Q: What does HSE give for InGaAs2 (F-43m)?
A: The ΔHf is -0.37 eV per atom.